First-principles data

1. Cl/Ge(001)-(2×1), Cl-covered everywhere but the reaction site, reaction I* + H* → HI(g) (recombinative desorption) at the two atoms of one dimer (Ge-I and Ge-H), 2.56 nm² cell: r²SCAN+rVV10 (remark: the saddle covers only part of the step) I-H distance at the transition state (a bond that the reaction forms) 1.68 Å, Ge-H distance at the transition state (a bond that the reaction breaks) 2.49 Å, Ge-I distance at the transition state (a bond that the reaction breaks) 2.80 Å, lower bound on the transition state's imaginary frequency 85 cm-1